Simulation summary

Formula	Symmetry	Case	measured	Theory	Remark	Result
L21 CrCo2Ge	-	(110) facet, film 6.0 angstroms in thickness	-	HSE	-	density of states within about 0.2 eV of the Fermi level 0.169 states/eV per atom; spin polarisation near the Fermi level 71.26 %; largest spin moment on one atom 3.418 μB
TaNbSn intermetallic	I4mm, No. 107	(100) facet, film 8.8 angstroms in thickness	-	LDA	-	density of states within about 0.2 eV of the Fermi level 0.697 states/eV per atom
Hf2MoIn intermetallic	P4/mmm, No. 123	-	-	r²SCAN	-	volume 19.9 Å³/atom
Fr8HfZrTe8	Amm2	-	-	PET-MAD-S 1.6 (machine-learned potential)	-	transverse speed of sound in a polycrystal 0.723 km/s; elastic Debye temperature 64.61 K
InAlPAs	Pmn21	-	-	r²SCAN	-	lattice constant a 4.094 Å; lattice constant b 8.168 Å; lattice constant c 5.787 Å
Sr4CaB3N6	Im-3m, No. 229	carbon substitutional on nitrogen, 1 out of 12	-	GGA-PBEsol	-	substitution energy 1.65 eV
lanthanum aluminum silicide La3Al3Si	Imm2, No. 44	-	-	r²SCAN	-	formation energy -0.57 eV/atom
Pb4SnSe2Te3	I4mm	-	-	HSEsol	-	calculated band gap 0.40 eV
TaW3S2Se6	P3m1	As substituting for S (site 2 of 2), 1 in 6	-	r2SCAN+D3(BJ)	-	substitution energy 2.01 eV
hexagonal WO3	P6/mmm, No. 191	hafnium substitutional on tungsten, 11.1% Hf-doped	WO3 (hexagonal, P6/mmm): optical gap = 3.17 eV (nanostructure, hydrothermal nanosheet film grown with 20% ethanol, UV-Vis Tauc plot)	LDA	doubtful: the cells may be in different spin or electronic states, so their differences needn't come from the stated change	calculated widest gap near the Fermi level 0.423 eV
L12 Pt3Sn	Pm-3m	(311) surface, 4.8 Å film	-	vdW-DF2	doubtful: it includes the strain energy of another functional's geometry	surface energy 0.77 J/m2
LaMn2BSi2	P4/mmm, No. 123	nitrogen substitutional on boron, 1 out of 4	-	HSE	doubtful: the cells may be in different spin or electronic states, so their differences needn't come from the stated change	spin polarisation near the Fermi level 8.93 %; net spin moment of the cell 24.3 μB; largest spin moment on one atom 3.357 μB
CsCuSe	Cmcm	(100) surface, 8.2 Å film	-	GGA-PBEsol	-	surface energy 0.32 J/m2
L12 TiPd3	Pm-3m	Li substituting for Ti, 1 in 8	-	r²SCAN	-	lattice constant a 3.894 Å; mean distance from the doped site to its 12 nearest neighbours 2.777 Å; change in volume per atom -0.318 %
Y8ZnAs3Te4	R-3m, No. 166	silicon substitutional on arsenic, 1 out of 6	-	BEEF-vdW	-	density of states within about 0.4 eV of the Fermi level 0.458 states/eV per atom
Ag2Cu intermetallic	P4/nmm, No. 129	palladium substitutional on silver (13-fold site), 1 out of 16	-	r2SCAN+SOC	-	substitution energy -0.47 eV
LaTi2Zn9	C2/m	neutral Zn vacancy (6-fold site), 36-atom cell, from the pure elements	-	MACE-MPA-0 (machine-learned potential)	-	formation energy 1.32 eV
CoNiCu3 intermetallic	I4mm, No. 107	-	-	GGA-PBEsol	-	transverse speed of sound in a polycrystal 2.927 km/s; elastic Debye temperature 439.5 K
Mg2Zn2Se3Te	Cm	S substituting for Se (next to 1 Mg and 3 Zn), 1 in 12	-	r²SCAN	-	lattice constant a 13.78 Å; lattice constant b 4.180 Å; lattice constant c 7.271 Å; mean distance from the doped site to its 4 nearest neighbours 2.423 Å; change in volume per atom -0.912 %
Ag3InSn2 intermetallic	Cmcm, No. 63	(010) facet, film 4.3 angstroms in thickness	-	GGA-PBEsol	-	work function 4.22 eV
WCo2Ni	I-4m2	neutral Co-on-W antisite, 36-atom cell	-	GGA-PBEsol	-	density of states within about 0.4 eV of the Fermi level 1.053 states/eV per atom; spin polarisation near the Fermi level -35.02 %; net spin moment of the cell 15.78 μB; largest spin moment on one atom 1.863 μB
Au2ZnAt4	I-42m, No. 121	-	-	GGA-PBEsol	without LO-TO splitting	highest zone-center phonon frequency 158 cm-1
LaY2Fe2Ni7 intermetallic	C2, No. 5	-	-	GGA-PBEsol	-	volume 14.4 Å³/atom
BaPtZn3 intermetallic	I4mm, No. 107	neutral zinc vacancy (5-fold site), 25-atom cell, chemical potentials of the pure elements	-	GGA-PBEsol	-	formation energy 0.47 eV